DFT results

formula & system & functional & minimum O(molecule)–Zr(surface) distance [Å] & minimum H(molecule)–O(surface) distance [Å] & q_Bader of the adsorbed molecule [e] \\
\hline
monoclinic ZrO2(-111), hydroxylated (4.5 bridging OH per nm²) & H2O adsorbed on a full inhibitor layer of acetic acid (bound by AcOH + OH* → C2H3O2* + H2O; 4.5 per nm²), slab cell with a surface area of 1.33 nm² & r2SCAN+rVV10 & 2.37 & 1.85 & 0.02 \\